First-principles data

r²SCAN gives tetragonal Mg3Rh4Si (I4/mmm) an interband ε2 (3 eV) of 10 and an interband ε2 (5 eV) of 5.9.
r²SCAN gives monoclinic La8Al3Ge9 (C2/m) a formation energy of -0.79 eV per atom.
r²SCAN+rVV10 predicts that Ba3Sr3As4P2 (P-62m) has an elastic constant (C11) of 68.3 GPa, an elastic constant (C12) of 29.8 GPa, an elastic constant (C13) of 28.0 GPa, an elastic constant (C33) of 72.9 GPa and an elastic constant (C44) of 28.1 GPa.
r²SCAN predicts that cubic TaMoMn4 (F-43m) (remark: With all its spins parallel, the crystal lies 110 meV per spin above this order in r2SCAN, which is far less than in the model. So its spins don't follow the model, and none of these values can be relied on) has a Curie Weiss temperature of -2230 K.